First-principles data

| crystal | space group | case | theory | γ_surf [J/m²] |
|---|---|---|---|---|
| tetragonal TiIrPt2 | P4/nmm, #129 | (112) surface plane | r²SCAN | 2.0 |
| rhombohedral Ba2CuO2I | R-3m, #166 | (10-14) surface plane | r2SCAN+rVV10 | 0.5 |